First-principles data

r2SCAN+rVV10 predicts that BiO4Sc (space group #13) has a calculated density of 7.04 g/cm3, a decomposition energy (negative if stable) of 18 meV/atom and an E_coh per atom of 5.23 eV atom⁻¹.